crystal & symmetry & functional & elastic stiffness constant C$_{44}$ [GPa] & elastic stiffness constant C$_{55}$ [GPa] & elastic stiffness constant C$_{66}$ [GPa] \\
\hline
GaHfScGe$_{3}$ & Amm2 & r2SCAN & 74.0 & 72.8 & 107 \\